When V3SSe5 (space group Cm) (in the Mo3SSe5 lattice) is calculated with r2SCAN+D3(BJ), the largest spin moment on one atom is 1.114 μB. We ran GGA-PBEsol on rhenium oxide tetrafluoride (space group C2/c) and found that its largest spin moment on one atom is 0.863 μB.